DFT results

We ran HSE06@PBE on SnSi5C6 (P3m1) (-4.5% biaxial strain in the (0001) plane) and found that its calculated band gap is 1.0 eV.
We ran DFT (PBE) on Ni3CuIn2 (P-6m2, No. 187) (at a pressure of 3 GPa) and found that its calculated band gap is 0.0 eV.